A15 V3Sb: theory against experiment

Superconducting temperature. Measurements give 0.8 K (A15). Calculations give 0.2 K with PBEsol + SOC, 1.5 K with r2SCAN, by Allen and Dynes formula, 0.25 K with PBEsol + SOC, by Allen and Dynes formula, 1.5 K with r2SCAN, by McMillan's formula, 0.25 K with PBEsol + SOC, by McMillan's formula and 1.3 K with r2SCAN meta-GGA.